Computed values

We ran BEEF-vdW on rev-vdW-DF2 geometries on an ordered monolayer of the amine C4H11N (R-NH2 → RNH2*, R = butyl) on clean aluminum (111) surface (4.15 molecules per square nanometre, with 2 in the computational cell) (remark: not checked against measurements) and found that its φ (uncoated substrate) is 4.27 eV.